Computed values

Crystal	Space group	System	Functional	Remark	Result
H4PbNCl3	R3	+2.25% shear strain between [1-100] and [0001]	r²SCAN+SOC	-	energy relative to the unstrained structure 0.312 meV atom⁻¹; tangential stress 0.221 GPa
hexagonal digallium trisulfide	-	-1% (0001) biaxial strain	PBEsol	-	energy relative to the unstrained structure 0.980 meV atom⁻¹; average in-plane stress (tensile positive) -0.766 GPa
B2 TiCo	-	ε<sub>biax</sub> = +3% in the (110) plane, all other strains zero	LDA	doubtful	energy relative to the unstrained structure 27.39 meV atom⁻¹; average in-plane stress (tensile positive) 11.96 GPa
ordered In<sub>0.2</sub>Ga<sub>0.6</sub>Al<sub>0.2</sub>Sb	R3m, No. 160	ε<sub>biax</sub> = +2% in the (0001) plane, all other strains zero	PET-OMat-S (machine-learned potential)	-	energy relative to the unstrained structure 7.642 meV atom⁻¹; average in-plane stress (tensile positive) 1.893 GPa